Simulation summary

Q: What does PBEsol+DMFT give for hcp niobium metal [P63/mmc]?
A: The largest local d moment surviving at long times in the paramagnet is 0.135 μ_B, the largest instantaneous d-shell magnetic moment is 1.751 μ_B and the mass enhancement factor is 1.130.